Crystal  Space group  Case  Method  Remark  Result
gaseous Zr(NCO)(OMe)3⁻  -  doublet, anion of: (isocyanato)trimethoxozirconium  ωB97X-D3(BJ)  -  interatomic distance d(Zr-N) 2.218 Å; minimum Zr–O distance between central atom and ligand 1.982 Å; longest Zr–O distance from the central atom to a ligand 2.005 Å; min ∠N-Zr-O 87 degrees; maximum N-Zr-O angle 153 degrees; O-Zr-O bond angle (min.) 100 degrees
baddeleyite (ZrO<sub>2</sub>)  -  N<sub>O</sub>-H<sub>i</sub> pair, defect charge 0, O site with CN = 3, C1 point symmetry  HSE06 at r²SCAN's lattice  -  d(H···O) from the defect H to the closest acceptor it faces 2.136 Å; d(N–H) at the defect 1.024 Å
PdAl  No. 198  Pd excess of 0.2 at.%  RPBE + dilute-defect thermodynamics  the same calculation in r2SCAN missed its lab check on diffusion in compounds  effective diffusion activation energy at 300 °C, Al-site vacancy mechanism, E<sub>f</sub> + E<sub>m</sub> 1.78 eV; effective diffusion activation energy at 300 °C, Pd-site vacancy mechanism, E<sub>f</sub> + E<sub>m</sub> 3.95 eV; Q<sub>eff</sub> (300 °C, Al antisite-vacancy pair, formation + migration) 6.85 eV; Q<sub>eff</sub> (300 °C, Pd antisite-vacancy pair, formation + migration) 1.67 eV; Q<sub>eff</sub> for diffusion via divacancies at 300 °C, E<sub>f</sub> + E<sub>m</sub> 3.58 eV; Q<sub>eff</sub> (300 °C, Al interstitial, formation + migration) 4.23 eV
indium gallium oxide (amorphous, 2 In per 1 Ga)  -  O atom (bonded to 2 In and 2 Ga at 1.90 to 2.33 Å), quenched structure 2, no defects  LAK on r²SCAN geometries  such values missed their lab check; a learned potential made the glass  oxygen-17 quadrupolar coupling C_Q 2.08 MHz
HCOOH(a) → CHOH(a) + O(a) on the Mo(110) surface with a preadsorbed oxygen density of 10.7 atoms/nm²  -  supercell area of 1.12 nm²  harmonic transition-state theory on rev-vdW-DF2  this method missed its lab check on clean surfaces' barriers; the layer rearranges into a lower form than its reference; the layer has a lower arrangement that the search missed; the barrier may be far too high, as the path may not begin at the reactant's lowest pose; counts from the reactant's rearranged layer; the top may be too high, as its layer is in a higher form than the reactant's  log10 of the forward rate coefficient in s⁻¹ at 200 °C 0.5; log10 of the forward rate coefficient in s⁻¹ at 300 °C 2.6; log10 of the forward rate coefficient in s⁻¹ at 400 °C 4.1
α-quartz SiO<sub>2</sub>  -  Cu<sub>i</sub>, charge 0, spin 1/2, about C2 symmetry, nucleus: O with 2 Si at 1.61 to 1.62 Å, 3.35 Å from the atom with the most spin, mean of 2 alike  r²SCAN on HSE06 geometries  this charge is never the stable one; in a test radical the isotropic part was over 25% off the all-electron value  isotropic part of the ¹⁷O hyperfine tensor -7.35 MHz; ¹⁷O dipolar hyperfine coupling T (A∥ = a<sub>iso</sub> + 2T) -0.87 MHz
reaction Al(CH3CH(CH2)CH3)3Cl* + Ti(N(CH3)2)2Cl* → Ti(CH3CH(CH2)CH3)(N(CH3)2)2Cl* + Al(CH3CH(CH2)CH3)2Cl* on Al-terminated γ-TiAl(110)  -  -  harmonic transition-state theory on rev-vdW-DF2  this method missed its lab check on barriers  lg(k<sub>rev</sub>/s⁻¹) at 300 °C, site-normalised, unit coverages -0.7
monoclinic HfO<sub>2</sub>  No. 14  Co<sub>i</sub>, charge 0, spin 1/2, about C1 symmetry, nucleus: Hf with 7 O at 2.06 to 2.28 Å and 1 Co at 2.71 Å, 2.71 Å from the atom with the most spin  r²SCAN on HSE06 geometries  -  atomic spin population (Voronoi partitioning) -0.063 electrons
V_O with two trapped H atoms in a-InGaZnO<sub>4</sub> quenched at 270 K/ps  -  averaged over sites  HISS  a learned potential made the glass; not checked against measurements  easiest single-hop barrier for hydrogen migration among the metal cations, charge state 0 0.98 eV; minimum single-hop activation energy for 2 M–H → M–H + OH (q = 0) 1.59 eV
wurtzite GaN with Mg on 12.5% of the cation sites and compensating vacancies on 4.17% of the N sites  -  stress-free, one quasi-random Ga42Mg6N46 cell, uniform polarization reversal through the layered hexagonal structure  r²SCAN+rVV10  -  P<sub>sp</sub> (half the switching charge along c) 122.9 μC cm⁻²; average displacement of the anions with respect to the cations 1.253 Å; effective charge of an anion over its travel -2.97 e
gaseous TaI4⁻  -  triplet, anion of: tantalum tetraiodide  r²SCAN-D4//ωB97X-D3(BJ)  the singlet is spin-contaminated, so the true gap is probably about twice this  E(singlet) − E(triplet) 0.37 eV
gas-phase reaction ZnH(hmds) → Zn + SiMe3(NHSiMe3)  -  hmds: bis(trimethylsilyl)amido  transition-state theory on PBE0-D3(BJ)  not checked against measurements  log10 k∞ (s⁻¹) at 200 °C -17.2; log10 k∞ (s⁻¹) at 300 °C -11.8; log10 k∞ (s⁻¹) at 400 °C -8.0
aqueous-phase reaction of H2O with GeH(GeH<sub>3</sub>)<sub>2</sub>-GeH<sub>3</sub> (Ge cluster model) that breaks the Ge-Ge bond  -  3 additional explicit water molecules, pure water, direct pathway without an adduct  ωB97M-V/SMD//B3LYP-D4  this method missed its lab check; rough, as its top isn't a saddle; ωB97M-V's barriers for Ge and SiGe are far above those from measured etch rates  maximum Gibbs energy rise from the reactants or any minimum to a later transition state at 25 °C 176.7 kJ mol⁻¹; log10 of the per-bond transition state theory rate in s⁻¹ at 25 °C in pure H2O -18.2
amorphous 1:1:2 indium-gallium-zinc oxide  -  Zn atom (neighbours O at 1.91, 1.93 and 1.98 Å; H at 1.80 Å; nearest metal Zn at 2.67 Å; 1.8 Å from the defect) at interstitial H (charge 0; as H on metal; nearest metals Zn at 1.8 Å, Zn at 1.8 Å, Ga at 2.5 Å, Zn at 2.9 Å and Zn at 3.0 Å)  LAK on r²SCAN geometries  a learned potential made the glass; the structure isn't a minimum in HSE06; this form is never the stable one in HSE06  s-projected atomic spin population (PAW sphere) -0.009 electrons; atomic p spin population (PAW sphere) 0.014 electrons; d-orbital spin population in the atom's PAW sphere 0.053 electrons
CH<sub>3</sub>O* → HCHO* + H* on the Al-terminated Al<sub>3</sub>Ta(110) surface  -  -  r²SCAN+rVV10//rev-vdW-DF2  not checked against measurements  energy of reaction with all species adsorbed separately 1.30 eV
breaking of the Ti-O bond in a cluster model of TiO<sub>2</sub>, Ti(OH)<sub>3</sub>-OTi(OH)<sub>3</sub>, by aqueous H<sub>2</sub>O<sub>2</sub> along a pathway that preserves the latter's O-O bond  -  3 additional explicit waters, etchant concentration 1 mol/L, via initial coordination of the entering group to the metal  r²SCAN-D4/SMD//B3LYP-D4  this method missed its lab check; the metal has fewer neighbors than in many solids, so may react far more easily than its film; the metal may hold too few waters; ωB97M-V's barriers on metals are below measured ones; forms with a further bridge, which can be much lower, were left out  maximum Gibbs energy rise from the reactants or any minimum to a later transition state at 25 °C 47.5 kJ mol⁻¹; log10 k (Eyring, per bond, k in s⁻¹, 25 °C, 1 M etchant) 4.5
gas-phase reaction NiCl2 + NH3 → NiCl(NH2) + HCl  -  -  transition-state theory on ωB97M(2)//PBE0-D3(BJ)  not checked against measurements; the saddle lies below the separated products; the barrier from the reactants' complex may be much higher  common logarithm of the pseudo-unimolecular rate constant in s⁻¹ at 200 °C with the co-reactant at 100 Pa -3.4; common logarithm of the pseudo-unimolecular rate constant in s⁻¹ at 300 °C with the co-reactant at 100 Pa -2.0; common logarithm of the pseudo-unimolecular rate constant in s⁻¹ at 400 °C with the co-reactant at 100 Pa -1.0
4H-SiC  -  B<sub>C</sub>-B<sub>C</sub> pair, most stable configuration of each charge state  DFT-HSE06  not checked against measurements  defect relaxation volume for q = 0 8.5 Å3; rate of change of formation energy with (001) in-plane biaxial tensile strain at charge 0 -110 meV/%; strain derivative of the defect formation energy for uniaxial stress along [100] (tensile strain positive), charge state 0, minimum over defect orientations -131 meV/%; strain sensitivity of the defect formation energy under [100] uniaxial tensile stress, signed maximum over orientations (q = 0) 132 meV/%
gaseous Nb(NEt2)2⁻  -  triplet, anion of: bis(diethylamido)niobium  r²SCAN-D4//ωB97X-D3(BJ)  the singlet is spin-contaminated, so the true gap is probably about twice this  E(singlet) − E(triplet) 0.13 eV
corundum (Al<sub>2</sub>O<sub>3</sub>)  -  Vac<sub>Al</sub>, charge 0, spin 3/2, about C3 symmetry, nucleus: Al with 6 O at 1.84 to 1.99 Å, 1.87 Å from the atom with the most spin, mean of 3 alike  DD-PBE0 on HSE06 geometries  the ground state is unsure; the isotropic part lacks core polarization  ²⁷Al isotropic hyperfine coupling constant -6.79 MHz; axial part b of the aluminum-27 hyperfine interaction (A∥ = A<sub>iso</sub> + 2b) 0.44 MHz
F-for-O substitution in amorphous In-Ga oxide with 1 In to every 2 Ga  -  O site originally coordinated by Ga (1.83 Å) and two In (2.06 and 2.15 Å)  DFT-HSE06  a learned potential made the glass; not checked against measurements; one site in one model  ΔE for filling V_O with ½F<sub>2</sub> (q = 0 → +1, E<sub>F</sub> = E<sub>CBM</sub>, negative if favorable) -3.37 eV; ΔE for filling V_O with ½F<sub>2</sub> (q = +2 → +1, E<sub>F</sub> = E<sub>CBM</sub>, negative if favorable) -3.73 eV
SiPh(OMe)3 adsorbed on TiN(111), with a full layer of O in the places of the next N  -  coverage 0.68 per nm², intact  vdW-DF2  an idealized termination; a bond of the surface opens  length of the shortest adsorbate-to-surface O-Ti bond 2.23 Å
gas-phase silylation Nb((CH3)3CN)(N(CH3)2)3 + Si2H6 → Nb((CH3)3CN)(N(CH3)2)2(SiH3) + SiH3N(CH3)2  -  -  PBE0-D3(BJ)//ωB97X-D3(BJ)  not checked against measurements  enthalpy of activation at 298 K (singlet pathway, from separated reactants) 38.7 kJ mol⁻¹
gaseous SbCl5  -  name: antimony pentachloride  binary-encounter-Bethe (BEB) theory on Hartree-Fock orbitals with an ωB97M-V threshold  not checked against measurements  rate coefficient for ionization by electron impact (Maxwell–Boltzmann distribution, k_BT_e = 2 eV) 2.2e-16 m³/s; rate coefficient for ionization by electron impact (Maxwell–Boltzmann distribution, k_BT_e = 3 eV) 2.5e-15 m³/s; rate coefficient for ionization by electron impact (Maxwell–Boltzmann distribution, k_BT_e = 5 eV) 2e-14 m³/s; rate coefficient for ionization by electron impact (Maxwell–Boltzmann distribution, k_BT_e = 10 eV) 1.2e-13 m³/s